Computed values

BSbO4 in I41/amd, Mo substituting for Sb, 25% Mo; revTPSS; net spin moment of the cell: 0.989 μB; largest spin moment on one atom: 0.801 μB
NaH₂AlCO₅ in Imma, substitutional P impurity at the O site (PO) (site 2 of 3), 1 in every 20 substituted; PBE+D3(BJ); net spin moment of the cell: 1 μB; largest spin moment on one atom: 0.344 μB
LiH in Fm-3m, Hg substituting for Li, 1 in 27; PBEsol (remark: doubtful); net spin moment of the cell: 0.926 μB
Mg₄HfTiO₈ in C2/m, neutral Ti-on-Mg antisite (TiMg) (4-fold site), simulation box of 28 atoms; r²SCAN (remark: doubtful); net spin moment of the cell: 0.071 μB
MgZnF₄ in Cmmm, neutral H in an interstitial position (Hᵢ), biaxial ε∥ = -2% on (001) ≡ {001}_tet, 24 atoms/cell; optB86b-vdW; net spin moment of the cell: 1 μB; largest spin moment on one atom: 0.337 μB
GaAlN₂ in P3m1, neutral Ga self-interstitial (Gaᵢ), simulation box of 36 atoms; WC (remark: doubtful); net spin moment of the cell: 0.000 μB; largest spin moment on one atom: 0.000 μB
α-cristobalite silica in P4₁2₁2, neutral Si vacancy defect (VSi), simulation box of 24 atoms; PBEsol; net spin moment of the cell: 4 μB; largest spin moment on one atom: 0.730 μB
In2Al3As5 in C2, neutral In-on-As antisite (site 3 of 3), 40-atom cell; PBEsol+D3(BJ) (remark: doubtful); net spin moment of the cell: 0.377 μB; largest spin moment on one atom: 0.032 μB
Au₃PS₃ in R3c, neutral S-on-P antisite (SP), simulation box of 28 atoms; LAK (remark: doubtful); net spin moment of the cell: 0.333 μB; largest spin moment on one atom: 0.112 μB
FePCl in Pmn2₁, substitutional S impurity at the Cl site (SCl), 12.5% S substitution; TPSS; net spin moment of the cell: 1 μB; largest spin moment on one atom: 0.672 μB
3C-silicon carbide, neutral C vacancy defect (VC), simulation box of 54 atoms; PBE (remark: doubtful: the moment doesn't fit the electron count, so bands are partly filled on this k-mesh); net spin moment of the cell: 0.664 μB; largest spin moment on one atom: 0.024 μB
Ge₂Si in P3m1, neutral Ge vacancy defect (VGe) (next to 1 Ge and 3 Si), simulation box of 24 atoms; PBEsol (remark: doubtful); net spin moment of the cell: 0.383 μB; largest spin moment on one atom: 0.072 μB
willemite-II silicon nitride, neutral Si vacancy defect (VSi), simulation box of 28 atoms; PBEsol; net spin moment of the cell: 4 μB; largest spin moment on one atom: 0.435 μB
GeSiO₄ in Cmmm, substitutional N impurity at the O site (NO) (next to 1 Ge and 2 Si), doped with 25% nitrogen and biaxially strained by +2% in the (001) plane (tetragonal {001}); PBE+SOC; net spin moment of the cell: 1 μB; largest spin moment on one atom: 0.600 μB
LiLa2FeO6 in R-3, Co substituting for Fe, 1 in 4; PBEsol+U; net spin moment of the cell: 11 μB; largest spin moment on one atom: 2.798 μB
demicheleite-(Br) (BiSBr) in Pnma, neutral S-on-Br antisite, 24-atom cell; LDA; net spin moment of the cell: 1 μB; largest spin moment on one atom: 0.345 μB
Ba₂SrTi₃O₉ in P4mm, substitutional Ga impurity at the Ti site (GaTi) (site 3 of 3), 1 in every 6 substituted; PBE0 (remark: doubtful); net spin moment of the cell: 0.000 μB; largest spin moment on one atom: 0.071 μB
Cd2MnS3 in P3m1, Se substituting for S (next to 3 Cd and 1 Mn), 1 in 12; r²SCAN (remark: not the ground state); net spin moment of the cell: 20 μB; largest spin moment on one atom: 4.317 μB
silver nitrite (AgNO₂) in Imm2, neutral O vacancy defect (VO), simulation box of 32 atoms; r²SCAN+D3(BJ); net spin moment of the cell: 2 μB; largest spin moment on one atom: 0.763 μB
Cu₂GaAlO₄ in P3̄m1, substitutional Cd impurity at the Ga site (CdGa), 1 in every 4 substituted; PBE; net spin moment of the cell: 1 μB; largest spin moment on one atom: 0.092 μB
AlB5N6 in Cm, neutral N vacancy (site 1 of 6), 36-atom cell; r²SCAN; net spin moment of the cell: 1 μB; largest spin moment on one atom: 0.066 μB
Cd₆S₃SeTe₂ in P3m1, substitutional Mn impurity at the Cd site (MnCd) (site 6 of 6), 1 in every 18 substituted; PBEsol (remark: doubtful: the moment doesn't fit the electron count, so bands are partly filled on this k-mesh); net spin moment of the cell: 4.893 μB; largest spin moment on one atom: 3.986 μB
Ba₂ScTaO₆ in P4/mmm, neutral O vacancy defect (VO) (next to 2 Sc), simulation box of 30 atoms; PBE (remark: doubtful: the moment doesn't fit the electron count, so bands are partly filled on this k-mesh); net spin moment of the cell: 1.05 μB; largest spin moment on one atom: 0.038 μB
GeSi₂N₄ in P2₁/m, substitutional vanadium impurity at the Si site (site 1 of 2), 1 in every 8 substituted; PBEsol; net spin moment of the cell: 1 μB; largest spin moment on one atom: 0.875 μB
InAlN₂ in P3m1, substitutional C impurity at the N site (CN) (site 5 of 6), 16.7% C substitution; PBE+D3(BJ) (remark: doubtful); net spin moment of the cell: 0.211 μB; largest spin moment on one atom: 0.099 μB
LaBN₂ in P1̄, substitutional C impurity at the N site (CN) (site 5 of 6), 1 in every 12 substituted; PBEsol; net spin moment of the cell: 1 μB; largest spin moment on one atom: 0.245 μB
K₂Sn₂O₃ in I2₁3, neutral K self-interstitial (Kᵢ), simulation box of 28 atoms; WC (remark: doubtful); net spin moment of the cell: 0.075 μB; largest spin moment on one atom: 0.011 μB
SnGeHf₂O₈ in Cmm2, neutral Hf vacancy defect (VHf) (site 2 of 2), simulation box of 24 atoms; PBE (remark: doubtful); net spin moment of the cell: 3.997 μB
WMo₃STe₇ in P3m1, neutral Mo vacancy defect (VMo) (site 3 of 3), simulation box of 36 atoms; PBE; net spin moment of the cell: 0.000 μB; largest spin moment on one atom: 0.000 μB
Zr3TiO8 in I-42m, neutral Zr vacancy (8-fold site), 24-atom cell; PBE; net spin moment of the cell: 4 μB; largest spin moment on one atom: 0.471 μB
indium fluoride (InF₃) in R3̄c, substitutional Sn impurity at the In site (SnIn), 1 in every 8 substituted; PBE (remark: doubtful); net spin moment of the cell: 0.407 μB; largest spin moment on one atom: 0.140 μB
Y₂ScAlN₄ in R3̄m, substitutional C impurity at the N site (CN) (next to 3 Al and 3 Y), 1 in every 16 substituted; LDA; net spin moment of the cell: 0.969 μB; largest spin moment on one atom: 0.348 μB